Computed values

compound, space group, case, theory, calculated E_gap [eV]
LiRhS2 (10-10), P-3m1, thickness t = 9.3 Å, HSE06, 0.70